First-principles data

We ran PBEsol on NbO8V2W [Imm2] (remark: doubtful) and found that its largest spin moment on one atom is 1.290 μB.
We ran PBE+D3(BJ) on a Si substitutional on P (Si_{P}) in IPTi [P3m1] (sublattice concentration 1/9) and found that its lattice constant a is 3.621 Å, its lattice constant c is 5.973 Å, its mean distance from the doped site to its 3 nearest neighbours is 2.525 Å and its change in volume per atom is -1.264 %.
We ran r2SCAN on AlGaIn4N10Sc4 [Pm] and found that its hole mass (harmonic mean over directions) is 0.782 m_e and its energy of mixing from Sc2In2AlN5 and Sc2In2GaN5 in the R3m structure is 0.692 meV/atom.
When Si2GeC [Cm] is calculated with PET-MAD-S 1.6 (machine-learned potential), the volume is 15 Å³ per atom.
We ran MACE-MPA-0 (machine-learned potential) on a Ga substitutional on Al (Ga_{Al}) (11-fold site) in Al3Pt2 [P-3m1] (sublattice concentration 1/18) and found that its substitution energy is 0.6 eV.
We ran MACE-MPA-0 (machine-learned potential) on a neutral B vacancy defect (v_{B}) (site 1 of 6) in B3N2P [Cm] (36-atom cell, μi = μi(pure element)) (remark: doubtful: it relaxed to a cell whose proportions differ from the given one's by over 8%) and found that its formation energy is -0.3 eV.
We ran PBE+D3(BJ) on an As substitutional on S (As_{S}) (next to 3 Ta) in NbS2Se2Ta [P3m1] (sublattice concentration 1/8) and found that its density of states within about 0.4 eV of the Fermi level is 0.598 states/eV per atom.
We ran r2SCAN on Ge4TiV (110) [F222] (6.4 Å slab) and found that its density of states within about 0.2 eV of the Fermi level is 0.538 states/eV per atom.
We ran LDA on a (10-10) film of TiCrSb2 (about 14 Å thick, with P for the outermost Sb) and found that its work function is 4.8 eV.
We ran PBEsol on GeSiSn [C2/m] and found that its shortest distance between two atoms other than H is 2.407 Å.
When wurtzite aluminum arsenide (11-20) [P63mc] (6.0 Å slab) is calculated with PBE, the ionization potential is 5.3 eV. When AlAs (F-43m) is measured, the ionisation energy is 6 eV.
When a Li substitutional on Mg (Li_{Mg}) in a sheet of H2MgO2 (sublattice concentration 1/7) is calculated with PBEsol, the work function is 4.4 eV.
When an In substitutional on Zn (In_{Zn}) (site 1 of 3) in CdS2Se2Zn3 [P3m1] (x_In = 16.7%) is calculated with LDA (remark: doubtful), the net spin moment of the cell is 0.187 μB and the largest spin moment on one atom is 0.061 μB.
We ran PBEsol on an As substitutional on Se (As_{Se}) in InNaSe2 [R-3m] (sublattice concentration 1/14) and found that its substitution energy is 2.2 eV.
We ran PET-OMat-S (machine-learned potential) on the (001) surface of CaWO4 [I41/a] (5.8 Å film) and found that its surface energy is 0.4 J/m².
We ran PBEsol on a two-dimensional (2D) nanosheet of antimony trisulfide (with -0.5% equibiaxial strain applied in the sheet plane) and found that its lattice constant a is 3.844 Å and its height between the outermost atoms is 6.499 Å.